DFT results

trigonal Cd3S2Se (P31m) | r²SCAN | enthalpy of formation: -0.8 eV atom⁻¹
monoclinic CaMgSe2 (C2/m) | MACE-MPA-0 (machine-learned potential) | enthalpy of formation: -1.5 eV atom⁻¹
orthorhombic barium trisulfide (Aea2) | PET-OMAD-S (machine-learned potential) | enthalpy of formation: -1.1 eV atom⁻¹
Sc4Pt4BiSb3 (P-43m) | r²SCAN | enthalpy of formation: -1.3 eV atom⁻¹